Formula; Theory; Zero-frequency electronic refractive index; Electronic part of the relative permittivity (εel); Refractive index n (λ = 589 nm); Abbe number (νd); Optical absorption edge at 1 μm⁻¹ (direct transitions only) [eV]; Calculated absorption onset relative to the band gap [eV]
sodalite-type tetracalcium trialuminate; r²SCAN shifted to the HSE06 gap; 1.59; 2.52; 1.60; 52; 5.92; 0.36